Simulation summary

Calculations on a nanosheet of Al3B5N5P3 in Cm (2-layer) with rVV10 (remark: doubtful: the cell may not be fully relaxed) yield an electron affinity of 4.09 eV.

Calculations on Nb3Ta5Si6 in Amm2 with SevenNet-l3i5 (machine-learned potential) yield a shear modulus (Hill average) of 43.54 GPa, a Young's modulus (Hill average) of 121.0 GPa, a highest zone-centre vibration of the computed cell of 378.7 cm⁻¹, an energy of mixing from Nb4Si3 and Ta4Si3 in the I4/mmm structure of -5.377 meV/atom, a Poisson's ratio (Hill average) of 0.390 and a longitudinal speed of sound in a polycrystal of 4.912 km/s.